1. Mg$_3$S$_2$Te (Cmc2$_1$): TASK (remark: doubtful) hole effective mass (harmonic mean over directions) 4.693 mₑ